Simulation summary

Formula  Symmetry  Case  Functional  Remark  Hole mass (harmonic mean over directions) [m_e]
cubic Li3Bi  Fm-3m  -1.5% uniaxial strain along [111]  LDA (VWN)  -  0.188
scandium aluminate  No. 161  -  r2SCAN meta-GGA  -  1.112
RbCuTiN2  No. 115  -  DFT (PBEsol)  -  1.409
ordered K0.5Li0.5TaO3  No. 146  -  r2SCAN meta-GGA  doubtful  1.855
NaSr2AsCl2  P-6m2  -  DFT (PBE)  doubtful: the gap is so narrow that the bands may be inverted  0.806
ordered Mg0.2Zn0.8S  No. 160  -  r2SCAN meta-GGA  -  0.518
w-BN  P63mc  +1.2% uniaxial strain along [1-100]  GLLB-SC  -  0.711
In4TeSeS2  P3m1  -  r2SCAN+D4  -  0.321